Calculated properties

1. reaction Me-amd* → CH3NC(CH3)NCH2* + H* on Al-terminated NiAl(100), Me-amd: N,N'-dimethylacetamidinate: harmonic transition-state theory on optB88-vdW//rev-vdW-DF2 (remark: the same calculation in rev-vdW-DF2 missed its lab check on barriers) log10 of the forward rate constant in s⁻¹ at 200 °C 6.3, log10 of the forward rate constant in s⁻¹ at 300 °C 7.4, log10 of the forward rate constant in s⁻¹ at 400 °C 8.2, common logarithm of the rate constant of the back reaction in s⁻¹ per site, at 300 °C and unit coverages 4.1
2. reaction CH₂C(CH)N* → CH₂CN* + CH* on Al/Cu-terminated η2-CuAl(001) (axes b < c < a): harmonic transition-state theory on rev-vdW-DF2 (remark: this method missed its lab check on barriers; the surface itself rearranges) log10 of the forward rate constant in s⁻¹ at 200 °C -0.6, log10 of the forward rate constant in s⁻¹ at 300 °C 1.9, log10 of the forward rate constant in s⁻¹ at 400 °C 3.7
3. reaction CuCl* + Al* → AlCl* + Cu* on Al/Cu-terminated θ-CuAl2(101): harmonic transition-state theory on optB88-vdW//rev-vdW-DF2 (remark: the same calculation in rev-vdW-DF2 missed its lab check on barriers) common logarithm of the rate constant of the forward reaction in s⁻¹ per site, at 200 °C and unit coverages 8.9, common logarithm of the rate constant of the forward reaction in s⁻¹ per site, at 300 °C and unit coverages 9.6, common logarithm of the rate constant of the forward reaction in s⁻¹ per site, at 400 °C and unit coverages 10.0, common logarithm of the rate constant of the back reaction in s⁻¹ per site, at 300 °C and unit coverages 7.6
4. the reaction IrCl(CO)3* → IrCl(CO)2* + CO* on Al/Ir-terminated IrAl(110) precovered with 3.9 C2H5 per nm², 1.02 nm² cell: harmonic transition-state theory on RPBE//rev-vdW-DF2 (remark: may be too fast, as any rise to the separated fragments isn't counted) log10 of the forward rate constant in s⁻¹ at 200 °C 9.0, log10 of the forward rate constant in s⁻¹ at 300 °C 9.6, log10 of the forward rate constant in s⁻¹ at 400 °C 10.1
5. reaction MoCp2Cl2* → MoCp2Cl* + Cl* on Mo(110) precovered with 3.4 C2H5 per nm², 1.75 nm² cell: harmonic transition-state theory on r2SCAN+rVV10//rev-vdW-DF2 (remark: the same calculation in rev-vdW-DF2 missed its lab check on clean surfaces' barriers; an adsorbed state may be short-lived; it may split as it lands; may be too fast, as any rise to the separated fragments isn't counted) log10 of the forward rate constant in s⁻¹ at 200 °C 8.6, log10 of the forward rate constant in s⁻¹ at 300 °C 9.3, log10 of the forward rate constant in s⁻¹ at 400 °C 9.7
6. Ir(CH₂CHCH₂)(CO)₃* → Ir(CH₂CHCH₂)(CO)₂* + CO* on NH-precovered Ir(211) (7.7 NH/nm²), 1.82 nm² cell: harmonic transition-state theory on rev-vdW-DF2 (remark: this method missed its lab check on clean surfaces' barriers; an adsorbed state may be short-lived; it may split as it lands; may be too fast, as any rise to the separated fragments isn't counted) log10 of the forward rate constant in s⁻¹ at 200 °C 12.6, log10 of the forward rate constant in s⁻¹ at 300 °C 12.7, log10 of the forward rate constant in s⁻¹ at 400 °C 12.7
7. the reaction CH* → C* + H* on Al-terminated Ni2Al3(10-11): harmonic transition-state theory on RPBE//rev-vdW-DF2 log10 of the forward rate constant in s⁻¹ at 200 °C -7.1, log10 of the forward rate constant in s⁻¹ at 300 °C -3.5, log10 of the forward rate constant in s⁻¹ at 400 °C -1.0, common logarithm of the rate constant of the back reaction in s⁻¹ per site, at 300 °C and unit coverages 0.9
8. hydrogen loss from adsorbed CH₃CH₂I (CH₃CH₂I* → CH₃CHI* + H*) on the Rh(111) slab carrying 1.9 preadsorbed C5H4Me groups per nm², 1.57 nm² cell: harmonic transition-state theory on r2SCAN+rVV10//rev-vdW-DF2 (remark: the same calculation in rev-vdW-DF2 missed its lab check on clean surfaces' barriers; only an estimate, as no saddle converged; the slab's lower magnetic state isn't used; further bonds break past the saddle) log10 of the forward rate constant in s⁻¹ at 200 °C 8.4, log10 of the forward rate constant in s⁻¹ at 300 °C 9.0, log10 of the forward rate constant in s⁻¹ at 400 °C 9.5